Computed values

r2SCAN+rVV10 predicts that F-43m SiC(110) on P42/mnm TiO2(100), fit 3 has a work per unit area to separate the interface into two free surfaces of 1.78 J/m², a minimum interfacial distance of 1.45 angstrom and an interfacial dipole energy of -0.409 eV. DFT (r2SCAN) predicts that a film of amorphous Mg2Nb2O7 on GaN (remark: a learned potential made the glass) has a density of the dielectric of 3.90 g/cc and a gate dielectric optical permittivity ε_opt of 3.60.